Cu₃O₅Si in #65 by r²SCAN → magnetic moment per atom 0.00 μB per atom
hcp ruthenium in #194 by r²SCAN → magnetic moment per atom 0.00 μB per atom
As₄La₂Sr₃ in #146 by r²SCAN → magnetic moment per atom 0.00 μB per atom
AsInSn₂ in #59 by r2SCAN+rVV10 → magnetic moment per atom 0.00 μB per atom
Os₂SbSc in #225 by r²SCAN → magnetic moment per atom 0.00 μB per atom
NaHgAs in P4/nmm by r²SCAN → magnetic moment per atom 0.00 μB per atom
Fe₄O₇Sr in #163 by r2SCANh → magnetic moment per atom 0.00 μB per atom
As₂Ba₄Te in #62 by r2SCAN+rVV10 → magnetic moment per atom 0.00 μB per atom
RhTiS3 in R-3 by r2SCAN+rVV10 → magnetic moment per atom 0.00 μB per atom
AsGe₁₄In in #216 by r²SCAN → magnetic moment per atom 0.00 μB per atom
AsCa₃F₅Mn in #164 by r2SCAN+U → magnetic moment per atom 0.00 μB per atom
Ni9Pt in P4/mmm by r²SCAN → magnetic moment per atom 0.70 μB per atom